Calculated properties

Crystal & Symmetry & Case & Method & Result \\
\hline
Sc$_2$IrAu & P4/mmm & recoil-free γ-ray resonance absorption by gold-197 & r²SCAN & quadrupole splitting (Au) 0.14 mm/s; field gradient Vzz (Au) 1.36 ×10²¹ V/m²; field gradient's asymmetry (Au) 0.05 \\
Ni$_2$IrSb$_6$ & P$\bar{3}$1m & recoil-free γ-ray resonance absorption by iridium-193 & r²SCAN & quadrupole splitting (Ir) -0.62 mm/s; field gradient Vzz (Ir) -4.00 ×10²¹ V/m²; field gradient's asymmetry (Ir) 0.00 \\
Mg$_5$Au$_4$Ga$_4$ & I4/m & recoil-free γ-ray resonance absorption by gold-197 & r²SCAN & quadrupole splitting (Au) -0.38 mm/s; field gradient Vzz (Au) -3.25 ×10²¹ V/m²; field gradient's asymmetry (Au) 0.80 \\
Ca$_2$IrCuAl$_4$ & Amm2 & recoil-free γ-ray resonance absorption by iridium-193 & r²SCAN & quadrupole splitting (Ir) 2.60 mm/s; field gradient Vzz (Ir) 16.7 ×10²¹ V/m²; field gradient's asymmetry (Ir) 0.22 \\
Ag$_9$Au$_4$Zn$_{11}$ & Cmmm & recoil-free γ-ray resonance absorption by gold-197 & r²SCAN & quadrupole splitting (Au) 0.57 mm/s; field gradient Vzz (Au) 5.15 ×10²¹ V/m²; field gradient's asymmetry (Au) 0.48 \\
Sc$_2$IrSi & P2$_1$/m & recoil-free γ-ray resonance absorption by iridium-193 & r²SCAN & quadrupole splitting (Ir) -3.32 mm/s; field gradient Vzz (Ir) -20.0 ×10²¹ V/m²; field gradient's asymmetry (Ir) 0.68 \\
TiIrPtZn & I-4m2 & 193Ir Mössbauer spectrum & r²SCAN & quadrupole splitting (Ir) 1.65 mm/s; field gradient Vzz (Ir) 10.7 ×10²¹ V/m²; field gradient's asymmetry (Ir) 0.00 \\
ZnIrTaO6 & P42nm & 193Ir Mössbauer spectrum & r²SCAN & quadrupole splitting (Ir) 3.51 mm/s; field gradient Vzz (Ir) 22.7 ×10²¹ V/m²; field gradient's asymmetry (Ir) 0.15 \\
Ca$_2$AuBi & P4/mmm & recoil-free γ-ray resonance absorption by gold-197 & r2SCAN+rVV10 & quadrupole splitting (Au) 1.82 mm/s; field gradient Vzz (Au) 17.1 ×10²¹ V/m²; field gradient's asymmetry (Au) 0.00 \\
Co$_3$IrPt$_4$ & Pmma & recoil-free γ-ray resonance absorption by iridium-193 & r²SCAN & quadrupole splitting (Ir) -0.87 mm/s; field gradient Vzz (Ir) -5.60 ×10²¹ V/m²; field gradient's asymmetry (Ir) 0.22 \\
CaAuZn4 & Cmcm & 197Au Mössbauer spectrum & r²SCAN & quadrupole splitting (Au) -1.49 mm/s; field gradient Vzz (Au) -12.7 ×10²¹ V/m²; field gradient's asymmetry (Au) 0.84 \\
GdPdAuSi2 & I-4m2 & 197Au Mössbauer spectrum & r²SCAN & quadrupole splitting (Au) -0.43 mm/s; field gradient Vzz (Au) -4.02 ×10²¹ V/m²; field gradient's asymmetry (Au) 0.02 \\
IrPtZn2 & P4/mmm & 193Ir Mössbauer spectrum & r²SCAN & quadrupole splitting (Ir) -0.31 mm/s; field gradient Vzz (Ir) -1.98 ×10²¹ V/m²; field gradient's asymmetry (Ir) 0.00 \\
Sc$_3$CuAu$_2$ & P4/mmm & recoil-free γ-ray resonance absorption by gold-197 & r²SCAN & quadrupole splitting (Au) -0.50 mm/s; field gradient Vzz (Au) -4.73 ×10²¹ V/m²; field gradient's asymmetry (Au) 0.00 \\
W2Ru5Ir & Amm2 & 193Ir Mössbauer spectrum & r²SCAN & quadrupole splitting (Ir) -1.29 mm/s; field gradient Vzz (Ir) -8.32 ×10²¹ V/m²; field gradient's asymmetry (Ir) 0.14 \\
Sr$_2$IrGe & Amm2 & recoil-free γ-ray resonance absorption by iridium-193 & r²SCAN & quadrupole splitting (Ir) -2.62 mm/s; field gradient Vzz (Ir) -16.7 ×10²¹ V/m²; field gradient's asymmetry (Ir) 0.31 \\
TaMn4Ir & F-43m & 193Ir Mössbauer spectrum & r²SCAN & quadrupole splitting (Ir) -0.51 mm/s; field gradient Vzz (Ir) -3.31 ×10²¹ V/m²; field gradient's asymmetry (Ir) 0.00 \\
Ba$_2$Ir$_2$Sn$_2$N & C2/m & recoil-free γ-ray resonance absorption by iridium-193 & r²SCAN & quadrupole splitting (Ir) 1.40 mm/s; field gradient Vzz (Ir) 7.85 ×10²¹ V/m²; field gradient's asymmetry (Ir) 1 \\
Mg2IrBi & P4/mmm & 193Ir Mössbauer spectrum & r²SCAN & quadrupole splitting (Ir) 3.13 mm/s; field gradient Vzz (Ir) 20.3 ×10²¹ V/m²; field gradient's asymmetry (Ir) 0.00 \\
BiAuO$_3$ & Cmcm & recoil-free γ-ray resonance absorption by gold-197 & r²SCAN & quadrupole splitting (Au) -1.45 mm/s; field gradient Vzz (Au) -13.6 ×10²¹ V/m²; field gradient's asymmetry (Au) 0.11 \\
Ba$_8$IrAu$_2$ & C2/m & recoil-free γ-ray resonance absorption by iridium-193 & r²SCAN & quadrupole splitting (Ir) -0.39 mm/s; field gradient Vzz (Ir) -2.41 ×10²¹ V/m²; field gradient's asymmetry (Ir) 0.57 \\
Y5Pd2Au & I4/mcm & 197Au Mössbauer spectrum & r²SCAN & quadrupole splitting (Au) 0.58 mm/s; field gradient Vzz (Au) 5.43 ×10²¹ V/m²; field gradient's asymmetry (Au) 0.00 \\
CaLa2Au6 & P6/mmm & 197Au Mössbauer spectrum & r²SCAN & quadrupole splitting (Au) 3.49 mm/s; field gradient Vzz (Au) 32.7 ×10²¹ V/m²; field gradient's asymmetry (Au) 0.21 \\
Hf2AuAl & P4/mmm & 197Au Mössbauer spectrum & r²SCAN & quadrupole splitting (Au) -1.87 mm/s; field gradient Vzz (Au) -17.7 ×10²¹ V/m²; field gradient's asymmetry (Au) 0.00 \\
V$_4$Rh$_3$Ir$_2$ & C2/m & recoil-free γ-ray resonance absorption by iridium-193 & r²SCAN & quadrupole splitting (Ir) 1.37 mm/s; field gradient Vzz (Ir) 8.13 ×10²¹ V/m²; field gradient's asymmetry (Ir) 0.76 \\
Rb$_4$AuO & Cmcm & recoil-free γ-ray resonance absorption by gold-197 & r2SCAN+rVV10 & quadrupole splitting (Au) 0.28 mm/s; field gradient Vzz (Au) 2.33 ×10²¹ V/m²; field gradient's asymmetry (Au) 0.95 \\
W$_2$Ir$_2$PtB$_5$ & Imm2 & recoil-free γ-ray resonance absorption by iridium-193 & r²SCAN & quadrupole splitting (Ir) 2.23 mm/s; field gradient Vzz (Ir) 13.6 ×10²¹ V/m²; field gradient's asymmetry (Ir) 0.63 \\
La$_5$Ir$_2$In & I4/mcm & recoil-free γ-ray resonance absorption by iridium-193 & r²SCAN & quadrupole splitting (Ir) 1.45 mm/s; field gradient Vzz (Ir) 8.74 ×10²¹ V/m²; field gradient's asymmetry (Ir) 0.67 \\
Ru2IrGa4 & I4/mmm & 193Ir Mössbauer spectrum & r²SCAN & quadrupole splitting (Ir) 2.55 mm/s; field gradient Vzz (Ir) 16.6 ×10²¹ V/m²; field gradient's asymmetry (Ir) 0.00 \\
LaRuIrGa$_2$ & I$\bar{4}$m2 & recoil-free γ-ray resonance absorption by iridium-193 & r²SCAN & quadrupole splitting (Ir) 4.63 mm/s; field gradient Vzz (Ir) 30.0 ×10²¹ V/m²; field gradient's asymmetry (Ir) 0.00 \\
BaCa$_2$LaIr & P4/mmm & recoil-free γ-ray resonance absorption by iridium-193 & r²SCAN & quadrupole splitting (Ir) 4.08 mm/s; field gradient Vzz (Ir) 26.4 ×10²¹ V/m²; field gradient's asymmetry (Ir) 0.00 \\
La3Cu4Au2 & C2/m & 197Au Mössbauer spectrum & r²SCAN & quadrupole splitting (Au) 3.17 mm/s; field gradient Vzz (Au) 29.8 ×10²¹ V/m²; field gradient's asymmetry (Au) 0.14 \\